Simulation summary

- CdHgZn2S3Se [Cm]: vdW-DF-cx electron band mass 0.10 m_0